Simulation summary

At the DD-r2SCAN + one-dimensional multiphonon theory with HSE06 coupling level, interstitial H (H_i) in bromellite (beryllium oxide) (net spin moment: 0 μB for charge +1, 1 μB for charge 0, metastable defect configuration for charge +1) (remark: one charge is never the lowest (negative U); one vibration describes it poorly; the carrier changes its orbital on the way; from an extrapolated curve; near or past the s-wave limit, so it only shows fast capture; such values missed their lab check badly, and real capture can be far faster) shows a direct nonradiative multiphonon electron capture cross section at T = 300 K, initial charge state +1 of 3.4e-13 cm².
According to HSE06 + one-dimensional multiphonon theory, the Sn-vacancy pair (Sn_Ga–V_Ga) in IGZO in P2/m, #10 (cation-ordered structure, total magnetic moment 1 μB for q = +1 and 2 μB for q = 0, metastable configuration at q = +1) (remark: may be a broken-symmetry spin state; one charge is never the lowest (negative U); the spin is unsure; from an extrapolated curve; other routes probably dominate; such values missed their lab check badly, and real capture can be far faster) has a hole capture cross-section σp at 300 K via direct multiphonon emission, defect charge q = 0 before capture of 5e-17 cm², a hole capture cross-section σp at 150 K via direct multiphonon emission, defect charge q = 0 before capture of 6.4e-17 cm², a hole capture cross-section σp at 450 K via direct multiphonon emission, defect charge q = 0 before capture of 4.2e-17 cm², a hole capture coefficient Cp at 300 K by direct multiphonon capture, initial charge state 0 of 4.1e-10 cm³/s and an activation energy of the hole capture cross section near 300 K for charge state 0 of -0.01 eV.
According to HSE06 + one-dimensional multiphonon theory, the As-Te pair (As_Si–Te_Si) in diamond cubic silicon (M_tot = 1 μ_B at q = +2, M_tot = 0 μ_B at q = +1) (remark: it has rearranged away from the named sites; the pair isn't bound at some charges; one vibration describes it poorly; such values missed their lab check badly, and real capture can be far faster) has a hole capture cross-section σp at 300 K via direct multiphonon emission, defect charge q = +1 before capture of 4.5e-18 cm², a hole capture cross-section σp at 150 K via direct multiphonon emission, defect charge q = +1 before capture of 1e-19 cm², a hole capture cross-section σp at 450 K via direct multiphonon emission, defect charge q = +1 before capture of 1.6e-17 cm², a hole capture coefficient Cp at 300 K by direct multiphonon capture, initial charge state +1 of 6.9e-11 cm³/s and an activation energy of the hole capture cross section near 300 K for charge state +1 of 0.10 eV.
At the DD-r2SCAN + one-dimensional multiphonon theory with HSE06 coupling level, interstitial N in HfZrO4 in Pc (net spin 1 μB at charge -2 and 0 μB at charge -3) (remark: one charge is never the lowest (negative U); the same atoms are lower as another defect; the host also self-traps holes; from an extrapolated curve; other routes probably dominate; such values missed their lab check badly, and real capture can be far faster) shows a hole capture cross-section σp at 300 K via direct multiphonon emission, defect charge q = -3 before capture of 3.5e-22 cm².
According to r2SCAN + one-dimensional multiphonon theory with HSE06 coupling, the P-vacancy pair (P_Si–V_Si) in zinc blende Si0.5Ge0.5 in F-43m, #216 (atomically ordered alloy, net magnetization 1 μB/cell (q = 0), 2 μB/cell (q = -1)) (remark: the spin is unsure; the same atoms are lower as another defect; from an extrapolated curve; other routes probably dominate; such values missed their lab check badly, and real capture can be far faster) has a direct nonradiative multiphonon electron capture cross section at T = 300 K, initial charge state 0 of 1.1e-21 cm² and a hole capture cross-section σp at 300 K via direct multiphonon emission, defect charge q = -1 before capture of 9.2e-20 cm².
At the HISS + one-dimensional multiphonon theory with HSE06 coupling level, a Cd-on-In substitution (Cd_In) in cubic indium oxide (In site surrounded by 6 O atoms averaging 2.19 Å away, m_tot(q = +1) = 2 μB, m_tot(q = 0) = 1 μB) (remark: the same atoms are lower as another defect; the carrier changes its orbital on the way; from an extrapolated curve; other routes probably dominate; such values missed their lab check badly, and real capture can be far faster) shows a direct nonradiative multiphonon electron capture cross section at T = 300 K, initial charge state +1 of 1.6e-20 cm².
At the DD-r2SCAN + one-dimensional multiphonon theory with HSE06 coupling level, the F-S pair (F_O–S_O) in α-quartz silica (net spin moment: 1 μB for charge 0, 0 μB for charge -1, metastable defect configuration for charge 0) (remark: it has rearranged away from the named sites; one charge is never the lowest (negative U); one vibration describes it poorly; such values missed their lab check badly, and real capture can be far faster) shows a direct nonradiative multiphonon electron capture cross section at T = 300 K, initial charge state 0 of 7.1e-16 cm².
According to DD-r2SCAN + one-dimensional multiphonon theory with HSE06 coupling, Pd on Sn's site in rutile SnO2 in P42/mnm (net spin 0 μB at charge 0 and 1 μB at charge -1) (remark: the carrier changes its orbital on the way; from an extrapolated curve; such values missed their lab check badly, and real capture can be far faster) has a direct nonradiative multiphonon electron capture cross section at T = 300 K, initial charge state 0 of 1.2e-15 cm².